Computed values

Task: estimate the r2SCAN+rVV10 result for the hexagonal NbN(10-12)/cubic Rh(100) interface.
Answer: ideal work of separation 5.37 J m-2, shortest film–substrate distance 2.40 Å and ΔΦ (NbN relative to Rh) -1.13 eV

Q: What does r2SCAN+rVV10 give for the cubic CaTe(100)/orthorhombic Cu2HgSiS4(110) interface?
A: The ideal work of separation is 0.402 J m-2, the shortest film–substrate distance is 2.69 Å and the interface dipole is -0.826 eV.